Simulation summary

ordered W0.5Mo0.5S2 (space group P-6m2) by PET-OMAD-S+D3(BJ) (machine-learned potential) => volume 16.4 Å^3/atom
CaO4Zn3 (space group Amm2) by RPBE => E_f -1.71 eV per atom
NiTeSe (space group P3m1), +2% uniaxial strain along [0001] by PET-OMat-S (machine-learned potential) => volume 20.7 Å^3/atom
ordered Ge0.75Si0.25 (space group P-3m1) by PET-OMAD-S (machine-learned potential) (remark: without LO-TO splitting) => top zone-centre optical mode 388 cm-1
RhW (space group P4/mmm) by PET-MAD-S 1.6 (machine-learned potential) => lowest q = 0 optical phonon frequency ν_opt (minus sign if imaginary) 148.2 cm-1
Al2In (space group I4/mmm), at 4 GPa by PBEsol => unit cell dimension a 2.982 Å, c 12.36 Å, density ρ 5.102 g/cc, mean nearest-neighbour distance 2.837 Å, shortest In nearest-neighbour distance 2.982 Å, maximum distance from In to its first-shell neighbors 3.043 Å
GaN (space group P63/mmc) by rev-vdW-DF2 (remark: doubtful) => mh* (harmonic average over directions) 1.601 m0 [experiment: GaN (zincblende, wurtzite): hole mass = 0.6 m_e (300 K)]
CdKSb (space group P4/nmm), +3% biaxial strain in the (001) plane by PBEsol (remark: without LO-TO splitting) => top zone-centre optical mode 138 cm-1
AlIn2N3 (space group I-4m2) by PBEsol => incompressibility 155 GPa
CMoSnTa (space group Pmm2) by PBEsol => DOS near EF (about ±0.2 eV) 0.508 states/eV per atom, mean magnitude of the group velocity on the Fermi surface 3.716 10⁵ m/s
ordered W0.5Mo0.5N (space group Imm2), +0.5% uniaxial strain along [010] by PBEsol => volume 9.9 Å^3/atom
ordered Hf0.5Ti0.5O2 (space group R-3m), on the lattice of HfZrO4 by PBE => calculated electronic band gap 1.59 eV [experiment: Hf0.5Ti0.5O2 (orthorhombic, Pbcn): optical gap = 3.42 eV (film, annealed, indirect allowed transition, XPS Hf:Ti 0.38:0.62, optical absorption)]
BaPd2Sb2 (space group P4/mmm), +2% biaxial strain in the (001) plane, other dimensions held by PBEsol (remark: without LO-TO splitting) => top zone-centre optical mode 175 cm-1
BrPRb4 (space group P-6m2) by PET-MAD-S 1.6 (machine-learned potential) => E_f -0.84 eV per atom
La2YScO6 (space group P3m1) by MACE-MPA-0 (machine-learned potential) => E_f -3.52 eV per atom
MoReS4, freestanding sheet by LDA (remark: doubtful: it includes the strain energy of another functional's geometry) => E_f -0.74 eV per atom